First-principles data

At the transition-state theory on r²SCAN+rVV10 (no better than guessing on published processes) level, the initial uptake of MoCl5 after the inhibitor bis(dimethylamino)dimethylsilane (100 Pa; a layer with a one-molecule gap in each cell wherever it stays) on TiN(111), with a full layer of O in the places of the next N, and H on one O in three versus amorphous SiO2 with 4.1 OH per nm² (precursor at 10 Pa) (remark: this method missed its lab check on sticking probabilities; first steps on ideal surfaces, not a film's selectivity; one patch of a glass that a learned potential made; the slab has a lower form; this approach missed its lab check on selectivity; uptake on oxidised TiN is rough) shows a log10 of the uptake rate on oxidised TiN over that on SiO2 (250 °C) of 4.9.